Q: What does r²SCAN+rVV10 give for ordered BeGe0.5Si0.5As2 (P21)?
A: The volume is 19 Å³/atom.

Q: What does r²SCAN+rVV10 give for Li4Cd2As2S (P-3m1)?
A: The volume is 19 Å³/atom.